DFT results

According to rev-vdW-DF2, NbH3Cp adsorbed on Si-terminated NbSi2(10-12) (remark: the surface itself rearranges) has a shortest bond from adsorbate Nb to surface Si of 2.52 Å, a shortest bond from adsorbate Nb to surface Nb of 3.01 Å, a shortest bond from adsorbate H to surface Si of 1.84 Å, a shortest bond from adsorbate H to surface Nb of 1.98 Å, a longest Nb-C bond length within the adsorbate of 2.41 Å and a longest C-C bond length within the adsorbate of 1.43 Å.